Simulation summary

| Formula | Symmetry | Method | ΔHf [eV/atom] |
|---|---|---|---|
| AgMnAs2O7 | C2, monoclinic | DFT-HSE06 | -1.22 |